Calculated properties

| Crystal | Space group | Functional | Result |
|---|---|---|---|
| MgGa2Se4 | I-42m, no. 121 | r²SCAN+rVV10 shifted to the HSE06 gap | computed excess of the optical onset over the energy gap 0.08 eV; threshold energy for direct absorption of 10 per micrometer 3.33 eV; direct-transition absorption coefficient α(589 nm) 0.00 per μm; ideal solar cell efficiency for a 0.5 μm thick absorber with direct absorption only 15.5 % |
| Sc2RhAg | P4/mmm, no. 123 | DFT (r2SCAN) | C_abs/V of a small sphere in water (400–700 nm) 24 μm²/μm³; C_abs/V of a small sphere in water (700–1350 nm) 8.5 μm²/μm³ |